formula	symmetry	functional	magnitude of the Sc quadrupole coupling constant [MHz]	highest-frequency Sc NQR line [MHz]
CaScAu4	P4/mmm	r2SCAN	2.77	0.593